PET-OMAD-S (machine-learned potential) gives Hg2TeSe in P3m1 an E_f of -0.15 eV per atom. PET-MAD-S 1.6 (machine-learned potential) predicts that LaYCF in R-3m (superlattice, 4/4 stacking) has a V/N of 18.1 Å³ per atom. LDA gives a two-dimensional crystal of SnS2 (bilayer, one layer rotated by 180°, S directly above S) an electron affinity of 5.48 eV. LDA predicts that W4Se7S in Cm (remark: doubtful: it includes the strain energy of another functional's geometry) has an E_f of -0.60 eV per atom. PET-OMat-S (machine-learned potential) gives LaNi2Ge2 in I4/mmm an E_f of -0.69 eV per atom. PET-OMAD-S (machine-learned potential) gives MgCdSeS in Pc (superlattice, 2/2 stacking) a polycrystalline shear modulus in the Voigt-Reuss-Hill approximation of 14.83 GPa and a modulus of elasticity (Hill average) of 40.68 GPa. PBE+D3(BJ) predicts that a sheet of BiSbSe3 (two layers, parallel, Se over a deeper Se) has a theoretical energy band gap of 0.38 eV. LDA gives cubic CsSnBr3 an E_f of -1.50 eV per atom. WC predicts that Ba3SrSb2 in Immm has a theoretical energy band gap of 0.00 eV. optB86b-vdW predicts that TiZrN2 in C2/m has an electronic density of states near the Fermi level (within about 0.4 eV) of 0.416 states/eV per atom. optB88-vdW predicts that LaGe2 in P6/mmm has an electronic density of states near the Fermi level (within about 0.4 eV) of 0.601 states/eV per atom. GGA-PBE gives Mn2CuCoSnGe in P3m1 (2 + 2 superlattice) a density ρ of 8.169 g/cm^3, an average nearest-neighbor distance of 2.533 Å, a lattice parameter a of 4.254 Å, a unit-cell parameter c of 10.99 Å, a mean bond length at the Ge site for 11-fold coordination of 2.652 Å and a mean bond length at the Sn site for 11-fold coordination of 2.772 Å. GGA-PBEsol gives anatase HfO2 an electron effective mass of 0.58 mₑ. PBE+D3(BJ) predicts that Al2AsP in R3m (superlattice, 1/1 stacking) has a bulk modulus B0 of 80 GPa. HSE predicts that a two-dimensional crystal of MoS2 (bilayer, 180° twist, S above a hollow site) has a theoretical energy band gap of 1.82 eV. PET-OMat-S+D3(BJ) (machine-learned potential) gives Ba6PNBi2 in P-6m2 (superlattice, 2/2 stacking) an E_f of -0.83 eV per atom. GGA-PBEsol predicts that LiAgTa2O6 in R32 (superlattice, 1/1 stacking) has a theoretical energy band gap of 1.96 eV. r²SCAN predicts that InGaPAs in Pmm2 (superlattice, 1/1 stacking) has an electron effective mass of 0.06 mₑ. r2SCAN+rVV10 gives a two-dimensional crystal of ScGe2SbS5 (remark: doubtful) an electron affinity of 5.59 eV. PBE+D3 gives a two-dimensional crystal of InTe (bilayer, one layer rotated by 180°, Te directly above Te) an electron affinity of 3.98 eV. PBE+D3(BJ) predicts that a two-dimensional crystal of CdF2 (bilayer, one layer rotated by 180°, F directly above F) has an ionization potential of 8.85 eV. GGA-PBE predicts that Ta3Nb3As2P4 in Pmm2 (2 + 2 superlattice) has a density ρ of 9.185 g/cm^3, an average nearest-neighbor distance of 2.545 Å, a lattice parameter a of 3.395 Å, a b-axis length of 10.11 Å, a unit-cell parameter c of 11.54 Å and a mean bond length at the Nb site for 6-fold coordination of 2.573 Å. LDA gives a two-dimensional crystal of WS2 an ionization potential of 5.95 eV. GGA-PBE predicts that PdFe2 in I4/mmm has a density ρ of 9.111 g/cm^3, an average nearest-neighbor distance of 2.617 Å, a lattice parameter a of 2.646 Å, a unit-cell parameter c of 11.36 Å and a mean bond length at the Pd site for 14-fold coordination of 2.828 Å.